Calculations on Pca2₁ Hf0.5Zr0.5O2 with 6.25% Y on cation sites, compensated by vacancies on 1.56% of O sites ((111) film at +3% biaxial strain, one quasi-random Hf15Zr15Y2O63 cell, uniform polarization reversal with oxygen crossing the cation planes, through Pbcm) with r2SCAN+rVV10 (remark: this method missed its lab check; real films switch at far lower fields) yield an intrinsic coercive field from the maximum slope of the switching path, forward of 18.6 MV/cm and an intrinsic coercive field for backward switching, from the steepest slope of the energy path of 17.5 MV/cm. Calculations on polar orthorhombic (Pca21) Hf0.5Zr0.5O2 with Ti on 12.5% of the cation sites (stress-free, one quasi-random Hf14Zr14Ti4O64 cell, uniform polarization reversal with oxygen crossing the cation planes, through Pbcm) with DFT (LDA) (remark: the same calculation in r2SCAN+rVV10 missed its lab check; real films switch at far lower fields) yield an intrinsic coercive field from the maximum slope of the switching path, forward of 14.6 MV/cm and an intrinsic coercive field for backward switching, from the steepest slope of the energy path of 14.6 MV/cm. With r2SCAN+rVV10, we obtain for ZrO2 (Pca2₁) doped with Ce at 6.25% of the cation sublattice ((001) film at -3% biaxial strain, one quasi-random Zr30Ce2O64 cell, uniform polarization reversal with the polar and spacer layers swapping roles) (remark: this method missed its lab check; real films switch at far lower fields) an intrinsic coercive field from the maximum slope of the switching path, forward of 9.9 MV/cm and an intrinsic coercive field for backward switching, from the steepest slope of the energy path of 9.8 MV/cm. With DFT-PBEsol, we obtain for polar orthorhombic (Pca21) HfO2 with Bi on 12.5% of the cation sites and compensating vacancies on 3.12% of the O sites (stress-free, one quasi-random Hf28Bi4O62 cell, uniform polarization reversal through the tetragonal structure) (remark: the same calculation in r2SCAN+rVV10 missed its lab check; real films switch at far lower fields) an intrinsic coercive field from the maximum slope of the switching path, forward of 12.3 MV/cm and an intrinsic coercive field for backward switching, from the steepest slope of the energy path of 12.9 MV/cm. Calculations on polar orthorhombic (Pca21) HfO2 with Y on 6.25% of the cation sites and F on 3.12% of the anion sites (stress-free, one quasi-random Hf30Y2O62F2 cell, uniform polarization reversal with the polar and spacer layers swapping roles) with DFT (r2SCAN) (remark: the same calculation in r2SCAN+rVV10 missed its lab check; another path to the same state is lower; real films switch at far lower fields) yield an intrinsic coercive field from the maximum slope of the switching path, forward of 18.0 MV/cm and an intrinsic coercive field for backward switching, from the steepest slope of the energy path of 9.8 MV/cm. Calculations on wurtzite AlN alloyed with Zn and Ti at 12.5% and 12.5% of the cation sites, respectively (stress-free, one quasi-random Al36Zn6Ti6N48 cell, uniform polarization reversal through the layered hexagonal structure) with DFT-PBEsol (remark: the same calculation in r2SCAN+rVV10 missed its lab check; real films switch at far lower fields) yield an intrinsic coercive field from the maximum slope of the switching path, forward of 17.9 MV/cm and an intrinsic coercive field for backward switching, from the steepest slope of the energy path of 18.1 MV/cm. Calculations on polar orthorhombic (space group No. 29) Hf0.5Zr0.5O2 co-substituted with Al (6.25% of cation sites) and Si (3.12% of cation sites) plus compensating O-site vacancies (1.56% of O sites) (stress-free, one quasi-random Zr15Hf14Al2SiO63 cell, uniform polarization reversal with oxygen crossing the cation planes, through Pbcm) with DFT-PBEsol (remark: the same calculation in r2SCAN+rVV10 missed its lab check; the polar phase is strongly distorted; real films switch at far lower fields) yield an intrinsic coercive field from the maximum slope of the switching path, forward of 15.4 MV/cm and an intrinsic coercive field for backward switching, from the steepest slope of the energy path of 32.0 MV/cm. Calculations on the wurtzite polymorph of GaN with As substituting for 8.33 of every 100 anions (stress-free, Ga48N44As4 cell, uniform polarization reversal through the layered hexagonal structure) with DFT-PBEsol (remark: the same calculation in r2SCAN+rVV10 missed its lab check; real films switch at far lower fields) yield an intrinsic coercive field from the maximum slope of the switching path, forward of 37.1 MV/cm and an intrinsic coercive field for backward switching, from the steepest slope of the energy path of 37.2 MV/cm. With DFT (LDA), we obtain for Pca2₁ ZrO2 with 6.25% Sc on cation sites, compensated by vacancies on 1.56% of O sites ((001) film at 0% biaxial strain, one quasi-random Zr30Sc2O63 cell, uniform polarization reversal through the tetragonal structure) (remark: the same calculation in r2SCAN+rVV10 missed its lab check; real films switch at far lower fields) an intrinsic coercive field from the maximum slope of the switching path, forward of 8.4 MV/cm and an intrinsic coercive field for backward switching, from the steepest slope of the energy path of 7.9 MV/cm. With DFT (r2SCAN), we obtain for polar o-phase HfO2 with Ce on 6.25% of cation sites, the dopants occupying neighbouring cation planes one after another, perpendicular to the Pca2_1 c axis (stress-free, Hf30Ce2O64 cell, uniform polarization reversal through the tetragonal structure) (remark: the same calculation in r2SCAN+rVV10 missed its lab check; real films switch at far lower fields) an intrinsic coercive field from the maximum slope of the switching path, forward of 16.1 MV/cm and an intrinsic coercive field for backward switching, from the steepest slope of the energy path of 16.4 MV/cm. With DFT (r2SCAN), we obtain for Pca2₁ ZrO2 with 3.12% Sr on cation sites, compensated by vacancies on 1.56% of O sites ((111) film at +1% biaxial strain, one quasi-random Zr31SrO63 cell, uniform polarization reversal through the tetragonal structure) (remark: the same calculation in r2SCAN+rVV10 missed its lab check; real films switch at far lower fields) an intrinsic coercive field from the maximum slope of the switching path, forward of 7.8 MV/cm and an intrinsic coercive field for backward switching, from the steepest slope of the energy path of 3.8 MV/cm. Calculations on ZrO2 (Pca2₁) doped with Si at 3.12% of the cation sublattice (stress-free, one quasi-random Zr31SiO64 cell, uniform polarization reversal with oxygen crossing the cation planes, through Pbcm) with DFT (LDA) (remark: the same calculation in r2SCAN+rVV10 missed its lab check; real films switch at far lower fields) yield an intrinsic coercive field from the maximum slope of the switching path, forward of 18.0 MV/cm and an intrinsic coercive field for backward switching, from the steepest slope of the energy path of 17.8 MV/cm. With DFT (r2SCAN), we obtain for wz-Al0.83Sc0.17N with a cation-site Lu concentration of 2.08% (stress-free, one quasi-random Al39Sc8LuN48 cell, uniform polarization reversal through the layered hexagonal structure) (remark: the same calculation in r2SCAN+rVV10 missed its lab check; real films switch at far lower fields) an intrinsic coercive field from the maximum slope of the switching path, forward of 21.8 MV/cm and an intrinsic coercive field for backward switching, from the steepest slope of the energy path of 22.1 MV/cm. With DFT-PBEsol, we obtain for wz-AlN with a cation-site Lu concentration of 16.7% ((0001) film at +1% biaxial strain, one quasi-random Al40Lu8N48 cell, uniform polarization reversal through the layered hexagonal structure) (remark: the same calculation in r2SCAN+rVV10 missed its lab check; real films switch at far lower fields) an intrinsic coercive field from the maximum slope of the switching path, forward of 25.4 MV/cm and an intrinsic coercive field for backward switching, from the steepest slope of the energy path of 25.4 MV/cm. Calculations on polar orthorhombic (Pca21) HfO2 with Al on 6.25% of the cation sites, Ce on 3.12% of the cation sites and compensating vacancies on 1.56% of the O sites (stress-free, one quasi-random Hf29Al2CeO63 cell, uniform polarization reversal through the tetragonal structure) with DFT (LDA) (remark: the same calculation in r2SCAN+rVV10 missed its lab check; the tetragonal structure is distorted; real films switch at far lower fields) yield an intrinsic coercive field from the maximum slope of the switching path, forward of 15.5 MV/cm and an intrinsic coercive field for backward switching, from the steepest slope of the energy path of 11.7 MV/cm. Calculations on Pca2₁ ZrO2 with 3.12% Co on cation sites, compensated by vacancies on 1.56% of O sites (stress-free, one quasi-random Zr31CoO63 cell, uniform polarization reversal with oxygen crossing the cation planes, through Pbcm) with DFT (LDA) (remark: the same calculation in r2SCAN+rVV10 missed its lab check; real films switch at far lower fields) yield an intrinsic coercive field from the maximum slope of the switching path, forward of 13.6 MV/cm and an intrinsic coercive field for backward switching, from the steepest slope of the energy path of 13.6 MV/cm. With DFT-PBEsol, we obtain for polar orthorhombic (Pca21) ZrO2 with Ba on 6.25% of the cation sites and compensating vacancies on 3.12% of the O sites (stress-free, one quasi-random Zr30Ba2O62 cell, uniform polarization reversal with oxygen crossing the cation planes, through Pbcm) (remark: the same calculation in r2SCAN+rVV10 missed its lab check; real films switch at far lower fields) an intrinsic coercive field from the maximum slope of the switching path, forward of 14.9 MV/cm and an intrinsic coercive field for backward switching, from the steepest slope of the energy path of 14.8 MV/cm. With DFT (LDA), we obtain for Pca2₁ ZrO2 with 6.25% Y on cation sites, compensated by vacancies on 1.56% of O sites ((111) film at -2% biaxial strain, one quasi-random Zr30Y2O63 cell, uniform polarization reversal with oxygen crossing the cation planes, through Pbcm) (remark: the same calculation in r2SCAN+rVV10 missed its lab check; real films switch at far lower fields) an intrinsic coercive field from the maximum slope of the switching path, forward of 14.5 MV/cm and an intrinsic coercive field for backward switching, from the steepest slope of the energy path of 13.4 MV/cm. Calculations on polar orthorhombic (space group No. 29) Hf0.5Zr0.5O2 co-substituted with La (6.25% of cation sites) and Ge (3.12% of cation sites) plus compensating O-site vacancies (1.56% of O sites) (stress-free, one quasi-random Zr15Hf14La2GeO63 cell, uniform polarization reversal with oxygen crossing the cation planes, through Pbcm) with DFT-PBEsol (remark: the same calculation in r2SCAN+rVV10 missed its lab check; real films switch at far lower fields) yield an intrinsic coercive field from the maximum slope of the switching path, forward of 12.7 MV/cm and an intrinsic coercive field for backward switching, from the steepest slope of the energy path of 16.9 MV/cm. With DFT (r2SCAN), we obtain for Hf0.5Zr0.5O2:(Al,Ta) in the polar Pca2₁ phase, on 3.12% and 3.12% of cation sites respectively (stress-free, one quasi-random Hf15Zr15AlTaO64 cell, uniform polarization reversal with the polar and spacer layers swapping roles) (remark: the same calculation in r2SCAN+rVV10 missed its lab check; another path to the same state is lower; real films switch at far lower fields) an intrinsic coercive field from the maximum slope of the switching path, forward of 9.8 MV/cm and an intrinsic coercive field for backward switching, from the steepest slope of the energy path of 10.2 MV/cm. With r2SCAN+rVV10, we obtain for polar orthorhombic (Pca21) ZrO2 with Al on 6.25% of the cation sites and Ta on 6.25% of the cation sites (stress-free, one quasi-random Zr28Al2Ta2O64 cell, uniform polarization reversal with the polar and spacer layers swapping roles) (remark: this method missed its lab check; another path to the same state is lower; real films switch at far lower fields) an intrinsic coercive field from the maximum slope of the switching path, forward of 10.8 MV/cm and an intrinsic coercive field for backward switching, from the steepest slope of the energy path of 9.4 MV/cm. Calculations on polar orthorhombic (Pca21) ZrO2 with La on 6.25% of the cation sites, compensating vacancies on 1.56% of the O sites and uncompensated vacancies on 1.56% of the O sites (stress-free, one quasi-random Zr30La2O62 cell, uniform polarization reversal through the tetragonal structure) with DFT (LDA) (remark: the same calculation in r2SCAN+rVV10 missed its lab check; an electronic state is unsure; real films switch at far lower fields) yield an intrinsic coercive field from the maximum slope of the switching path, forward of 24.5 MV/cm and an intrinsic coercive field for backward switching, from the steepest slope of the energy path of 5.7 MV/cm. Calculations on Pca2₁ Hf0.5Zr0.5O2 with 12.5% Lu on cation sites, compensated by vacancies on 3.12% of O sites (stress-free, one quasi-random Hf14Zr14Lu4O62 cell, uniform polarization reversal with oxygen crossing the cation planes, through Pbcm) with DFT-PBEsol (remark: the same calculation in r2SCAN+rVV10 missed its lab check; real films switch at far lower fields) yield an intrinsic coercive field from the maximum slope of the switching path, forward of 23.9 MV/cm and an intrinsic coercive field for backward switching, from the steepest slope of the energy path of 29.3 MV/cm. With DFT-PBEsol, we obtain for polar orthorhombic (Pca21) Hf0.5Zr0.5O2 ((001) film at -2% biaxial strain, one quasi-random Hf16Zr16O64 cell, uniform polarization reversal through the tetragonal structure) (remark: the same calculation in r2SCAN+rVV10 missed its lab check; real films switch at far lower fields) an intrinsic coercive field from the maximum slope of the switching path, forward of 14.9 MV/cm and an intrinsic coercive field for backward switching, from the steepest slope of the energy path of 14.9 MV/cm.